Within PBEsol+DMFT, LaCo12B6 [R-3m] is found to have a maximum long-time d-shell magnetic moment in the paramagnetic phase of 0.381 Bohr magnetons and a highest instantaneous on-site magnetic moment of the d electrons of 1.488 Bohr magnetons. Within hybrid DFT (HSE06), the (10-10) surface of Y6GaSn2 [P-62m] (21.3 Å film) is found to have an electronic density of states near the Fermi level (within about 0.2 eV) of 0.931 states/eV per atom. N_{O} (site 1 of 2) in Ca2VO3 [Immm] (1 in 24) was studied in AM05, where its computed ε(lowest unoccupied) − ε(highest occupied) equals 0.000 eV. Within DFT (r2SCAN), Zr_{Hf} (9-fold site) in Hf2MoPtSi2 [Pmn21] (1 in 8) is found to have a volumetric strain based on volume per atom of 0.386 %. Within DFT (LDA), the Ca2Mg3Ag(10-10) surface [P63/mmc] (15.8 Å film) is found to have a vacuum work function of 3.24 eV. Within hybrid DFT (HSE06), Sb_{S} (site 2 of 3) in CaPS3 [P21/c] (1 in 24) is found to have a computed widest DOS gap near the Fermi level EF of 1.832 eV, a computed ε(lowest unoccupied) − ε(highest occupied) of 1.099 eV and a net magnetic moment of the simulation cell (spin only) of 1 Bohr magnetons. Y6CoCu5 [Immm] was studied in BEEF-vdW, where its electronic density of states near the Fermi level (within about 0.4 eV) equals 0.741 states/eV per atom. Within DFT-PBEsol, a slab cut parallel to the (10-10) plane of Hf2Si (about 12 Å thick, with Ti for the outermost Hf) is found to have a vacuum work function of 3.89 eV. A neutral As vacancy (site 1 of 2) in Sc6SbAs3S2 [P-1] (36-atom cell, from the pure elements) was studied in PET-MAD-S 1.6 (machine-learned potential), where its defect formation energy equals 3.78 eV. Within DFT-PBEsol, Zr4N3 [I4/mmm] is found to have an enthalpy of formation of -1.69 eV/atom. Within DFT-PBEsol, a slab cut parallel to the (110) plane of NbVMn2 (about 10 Å thick, with Re for the outermost Mn) is found to have a vacuum work function of 4.95 eV. Within hybrid DFT (HSE06), Li5CuO4 [C2/m] is found to have a computed widest DOS gap near the Fermi level EF of 2.749 eV and a computed ε(lowest unoccupied) − ε(highest occupied) of 2.749 eV.